a-InGaO (In:Ga = 2:1), Ga atom (bonded to 5 O; 3.66 Å from the defect) at an O vacancy (charge 0; the missing O was bonded to 2 In and 1 Ga; nearest metals Ga at 1.6 Å, In at 1.9 Å, In at 2.6 Å, Ga at 3.1 Å and In at 3.6 Å)
functional: HSE06 on r2SCAN geometries
remark: such values missed their lab check; a learned potential made the glass
NQCC C_Q for Ga-71: -8.6 MHz